Simulation summary

r²SCAN+rVV10 run on ferroelectric o-phase (Pca21) HfO₂ (001) layer between two grounded Rh (111) contacts, 8 cation layers, mismatch taken up by straining the fcc Rh, abrupt interfaces, no domain walls, P = 0 taken at cubic fluorite (remark: not checked against measurements; the electrode is strained by up to 5.8%) finished: normal component of the electric field within the film (negative if directed against the polarisation) = 2.3 MV/cm
B2GP-PLYP-D3(BJ)//ωB97X-D3(BJ) run on the gas-phase ion-pair formation e⁻ + Nb(NtBu)(NEt2) → Nb(NtBu)⁻ + NEt2⁺ (rearranged) + e⁻ (remark: not checked against measurements; a ground state's spin is unsure; spin-contaminated) finished: 0 K thermochemical threshold energy = 7.76 eV
r²SCAN-D4//ωB97X-D3(BJ) run on reaction Ge(SH)₃(g) + e⁻ → Ge(SH)₂⁻(g) + SH(g) (remark: not checked against measurements) finished: 0 K thermochemical threshold energy = 0.47 eV
r²SCAN run on Si dangling bond with three Si back-bonds near the SiO₂/Si₀.₇₅Ge₀.₂₅(001) interface, the Si₀.₇₅Ge₀.₂₅ strained to Si, 0.8 Å into the Si0.75Ge0.25 from interface 2, total charge +1, reaction: Si-H + H in a bond of the channel → bare Si + H2 (remark: one path at one site in one model; the reactants have a lower arrangement; only H's modes are counted; the same calculation in HSE06 missed its lab check) finished: ZPE correction to the forward barrier (H) = -0.068 eV, ZPE(TS) − ZPE(initial state), D isotope = -0.048 eV, zero-point energy correction to the reverse barrier for hydrogen = -0.011 eV, zero-point energy correction to the reverse barrier for deuterium = -0.008 eV, ΔZPE of reaction for H = -0.057 eV, difference in zero-point energy between products and reactants, with deuterium = -0.040 eV
PBEsol run on polar orthorhombic (Pca21) Hf0.5Zr0.5O2 with La on 6.25% of the cation sites and Ta on 6.25% of the cation sites, stress-free, one quasi-random Hf14Zr14La2Ta2O64 cell, uniform polarization reversal with the polar and spacer layers swapping roles (remark: not checked against measurements; another path to the same state is lower) finished: polarization switching barrier = 71.9 meV per formula unit
r²SCAN with HSE06 band edges run on m-hafnia, silver substitutional on hafnium (remark: less sure for a partly filled d or f shell; the host's gap may be too narrow) finished: triple acceptor level (2-/3-) above Ev = 3.04 eV, triple acceptor level (2-/3-) below Ec = 2.65 eV
r²SCAN run on regular Hf–O bond near the interface between amorphous InGaZn₄O₇ and amorphous HfO₂ on top of it, 0.9 Å into the amorphous HfO2 from interface 1, total charge 0, reaction: Hf-O + H2 → Hf-H + H-O (remark: one path at one site in one model; an end point may not be fully relaxed; the path dips below its start; not checked against measurements) finished: energy of the initial state with respect to the neutral site plus free H₂ = 1.58 eV
r²SCAN run on an N vacancy near the interface of amorphous Al2O3 on amorphous Si3N4, 0.2 Å into the amorphous Si3N4 from interface 2, at a site bonded to 2 Al + 2 Si, Fermi level at the VBM of amorphous Si3N4, against N2 molecules (remark: one site in one model; the defect moves or rebonds away from this site; includes a wider rearrangement of the stack; not converged with the cell's size; not checked against measurements) finished: defect formation energy in charge state +3 = 0.52 eV
r²SCAN-D4//ωB97X-D3(BJ) run on the gas-phase dissociative electron attachment e⁻ + tmeda → (CH3)2NCH2CH2 + NMe2⁻, parent molecule: tetramethylethylenediamine (remark: not checked against measurements) finished: 0 K thermochemical threshold energy = 2.45 eV
r²SCAN+rVV10 run on Be-Ge co-doped wurtzite AlN with 25% Be and 25% Ge on the cation sites, σ = 0, single SQS configuration, Al₂₄Be₁₂Ge₁₂N₄₈ finished: calculated density = 4.034 g cm⁻³, effective IR-active phonon frequency for E ⊥ c = 619 cm⁻¹, c-axis effective polar phonon wavenumber = 594 cm⁻¹
a collision-limit estimate on PBE0-D3(BJ) run on the gas-phase reaction Ga(acac) → Ga + acac, acac: acetylacetonato (remark: not checked against measurements) finished: upper-bound log10 k(p→∞) at 200 °C, with k in s⁻¹ = -28.0, upper-bound log10 k(p→∞) at 300 °C, with k in s⁻¹ = -20.1, upper-bound log10 k(p→∞) at 400 °C, with k in s⁻¹ = -14.5
PBEsol run on C54 titanium disilicide, tungsten substitutional on titanium (remark: not checked against measurements) finished: lowest principal elastic dipole moment (positive sign: defect expands the lattice) = -3.0 eV, median of the three elastic dipole tensor eigenvalues (positive when the crystal tends to expand) = -2.4 eV, largest eigenvalue of the defect force-dipole tensor (positive when the defect expands the lattice) = -2.3 eV
harmonic transition-state theory on rev-vdW-DF2 run on PO* → O* + P* on Ni-terminated δ-Ni₂Si(100) (b < a < c setting) (remark: this method missed its lab check on barriers) finished: decadic logarithm of the forward rate coefficient in s⁻¹ at 200 °C = 11.7, decadic logarithm of the forward rate coefficient in s⁻¹ at 300 °C = 11.9, decadic logarithm of the forward rate coefficient in s⁻¹ at 400 °C = 12.0
PBEsol ΔSCF on r²SCAN geometries run on IGZO (P2/m), tin substitutional on gallium, Ga and Zn ordered in rows, charge +1, atom: Ga with 5 O at 1.88 to 2.25 Å, 3.2 Å from the defect (remark: such values missed their lab check, which had only other elements) finished: Ga 2p binding energy shift with respect to the pristine bulk = 0.51 eV
ωB97X-D3(BJ) run on gaseous Ga(O2CH)⁻, doublet, rearranged, anion of: (formato)gallium finished: zero-point vibrational energy = 0.606 eV, minimum harmonic frequency ω_min = 98 cm⁻¹, largest harmonic wavenumber = 2891 cm⁻¹
HISS run on one N atom replacing one O atom in amorphous In-Ga-Zn oxide (In:Ga:Zn atomic ratio 4:1:1), mean across sites (remark: a learned potential made the glass; not checked against measurements, and a related check on crystals missed) finished: transition level (+/-) below Ec = 0.86 eV, transition level (+/-) above Ev = 2.24 eV
PBE0-D3(BJ)//ωB97X-D3(BJ) run on electron-induced ion-pair dissociation of gaseous P(CF₃)₂ into CF₃⁻ and rearranged P(CF₃)⁺ (remark: not checked against measurements) finished: 0 K thermochemical threshold energy = 9.35 eV
rev-vdW-DF2 run on CH2CCHCCH2 adsorbed on Al/Sc-terminated Al3Sc(111) finished: d(C_ads–Al_surf), shortest = 2.02 Å, d(C_ads–Sc_surf), shortest = 2.29 Å, maximum C–C bond distance in the adsorbate = 1.47 Å
scalar-relativistic MP2 run on two-atom system of uncharged Ne and Rb in free space, lowest-energy electronic solution found, vs. two non-interacting atoms (remark: not checked against measurements) finished: interatomic potential energy U(r) at r = 1.1 Å = 46.81 eV, interatomic potential energy U(r) at r = 1.2 Å = 33.18 eV, interatomic potential energy U(r) at r = 1.3 Å = 23.67 eV, interatomic potential energy U(r) at r = 1.4 Å = 16.77 eV, interatomic potential energy U(r) at r = 1.5 Å = 11.76 eV, interatomic potential energy U(r) at r = 1.6 Å = 8.160 eV
PBEsol on r²SCAN geometries run on aluminum arsenide (F-43m), phosphorus on an arsenic site at an antiphase domain boundary lying on (110), after a lateral shift from the ideal structure, charge state 0 (remark: not checked against measurements; the reference site may not be converged) finished: segregation energy at the site closest to the fault plane (negative = bound) = 0.062 eV, ΔE_seg (most favorable site near the fault, negative = segregation favored) = -0.032 eV
RPBE run on N at the coincidence interface of Ir(111) with TiN(001), one solute atom per 1.02 nm², matched at 16:11 surface cells, rotated by 4.3°, TiN strained by 3.6% and 0.3% (remark: the same calculation in r2SCAN missed its lab check; an idealized interface, with no sites tried inside the TiN) finished: Rice-Wang ΔW_sep per solute, solute retained on the cleaved Ir surface (< 0 embrittling) = -1.14 eV
r²SCAN with semicore states run on amorphous In-Ga mixed oxide with a molar In-to-Ga ratio of 1:5, O atom (bonded to 1 In and 2 Ga at 1.84 to 2.10 Å) (the higher in coupling of 2 such), defect-free, melt-quenched sample 2 (remark: such values missed their lab check; a learned potential made the glass) finished: ¹⁷O quadrupole coupling constant (C_Q) = 5.43 MHz
r²SCAN ΔSCF on r²SCAN+rVV10 geometries run on dried amorphous SiO2, with strained, exposed Si and 1.4 free OH per nm², O atom (bonded to C, and to Si of the surface) of intact adsorbed HCOOH, coverage 0.69 per nm² (remark: not checked against measurements; one small patch, and a learned potential made the glass; the surface is metastable, as it has a lower form; at best metastable, as a reacted form is lower; less sure, as electrons probably drifted into a level that the hole pulls down) finished: ΔBE(O 1s) vs. O bonded to C in HCOOH(g) = 2.08 eV, final-state contribution to the O 1s core-level shift relative to O bonded to C in gas-phase HCOOH = -1.30 eV
HSE06 ΔSCF on r²SCAN+rVV10 geometries run on a-Al₂O₃ with OH coverage of 7.2 nm⁻², surface O atom (bonded to Al, and to Si of the adsorbate; 0.1 Å below the adsorbate-free surface's top heavy atom) beside the adsorbed product of the step O-H* + SiMe3(NMe2) → O-SiMe3* + HNMe2, θ = 0.90 nm⁻² (remark: its lab check passed, but had no case like this; one small patch, and a learned potential made the glass; the surface is metastable, as it has a lower form; the product may have lower forms) finished: BE(O 1s) relative to E_vac of the surface prior to adsorption (single-line experimental calibration) = 535.36 eV, O 1s CLS relative to the substrate component = -0.63 eV
r²SCAN+rVV10 run on La-substituted rutile TiO₂ (8-f.u. supercell, 2 La_Ti, 1 oxygen vacancy), lowest-energy configuration found, (110) film under 0% biaxial strain, space group P1 (remark: not checked against measurements; the rutile cell is partly reconstructed; for one orientation of the dopants) finished: effective co-ordination number of lanthanum = 5.9, maximum La displacement from the ideal position = 0.79 Å, maximum O displacement from the ideal position = 0.77 Å
LAK on r²SCAN geometries run on amorphous In-Ga-Zn-O (In:Ga:Zn = 5:1:6), O atom (bonded to 2 In, 1 Ga and 1 Zn; 2.98 Å from the defect) at an O vacancy (charge +2; the missing O was bonded to 2 In and 2 Zn; nearest metals Zn at 1.9 Å, In at 2.2 Å, In at 2.3 Å, Zn at 2.6 Å and Ga at 3.2 Å) (remark: such values missed their lab check; a learned potential made the glass) finished: ¹⁷O quadrupole coupling constant (C_Q) = 3.38 MHz
HSE06 on r²SCAN+rVV10 geometries run on w-MgS with a 180° domain wall on (31-40), kinked IDB*, kink spacing 3½ cells, migrating by kink motion (remark: not checked against measurements; small changes of the gap are unreliable) finished: computed VBM–CBM gap (of a single domain, on the supercell's k-mesh) = 4.52 eV, computed VBM–CBM gap (with the walls, on the supercell's k-mesh) = 4.47 eV, valence band maximum referenced to the monodomain VBM = 0.06 eV, ΔE_CBM (vs. single domain) = 0.01 eV
scalar-relativistic ωB97M-V run on two-atom system of uncharged Mg and Ag in free space, lowest-energy electronic solution found, vs. two non-interacting atoms (remark: not checked against measurements) finished: interatomic potential energy U(r) at r = 0.2 Å = 10228.4 eV, interatomic potential energy U(r) at r = 0.25 Å = 6278.3 eV, interatomic potential energy U(r) at r = 0.3 Å = 4127.1 eV, interatomic potential energy U(r) at r = 0.35 Å = 2874.6 eV, interatomic potential energy U(r) at r = 0.4 Å = 2060.6 eV, interatomic potential energy U(r) at r = 0.45 Å = 1485.2 eV
r²SCAN run on wurtzite AlN with La on 33.3% of the cation sites, (0001) film at -3% biaxial strain, one quasi-random Al32La16N48 cell, single domain (remark: not checked against measurements) finished: C11 = 226 GPa, C12 = 134 GPa, C13 = 104 GPa, C33 = 200 GPa, C44 = 37 GPa
r²SCAN+rVV10 run on atomic Br adsorbed on β-Si3N4(0001) with 6.0 NH2 and 6.0 NH per nm², coverage 0.67 per nm² (remark: a self-trapped state could be lower; the gap nearly closes, so it's sensitive to the cell and method) finished: shortest H···Br hydrogen-bond distance (surface N-H donor) = 2.39 Å
rev-vdW-DF2 run on single Zn atom on free-standing ML 1H-TaS₂ with one empty S column, relaxed adsorption geometry (remark: the same calculation in r2SCAN+rVV10 missed its lab check) finished: absolute out-of-plane displacement from the sheet mid-plane = 2.07 Å
HSE06 run on water impurity in amorphous Ga₂O₃ (one extra H2O, in molecular form or as two OH groups), at a site beside a void where it rests at charge 0 as two hydroxyls, with O bonded to Ga at 1.88 Å, Ga at 1.95 Å, and O bonded to Ga at 1.99 Å, Ga at 2.03 Å, Fermi level at the conduction band minimum, against water vapour (remark: a learned potential made the glass; not checked against measurements, and a related check on crystals missed; without dispersion; one site in one model; includes a lasting rearrangement of the glass) finished: formation energy in charge state 0 = -0.65 eV